Calculated properties

Zr (P6₃/mmc), scandium on the zirconium site at the prism-plane a-type edge dislocation, 1/3⟨11-20⟩(11̄00) slip system, line direction ξ = [0001], 1 defect per 10.2 Å of line length by DFT (PBEsol) => Sc nearest-neighbour distance in bulk 3.15 angstrom, q_Löwdin(Sc), bulk 0.37 e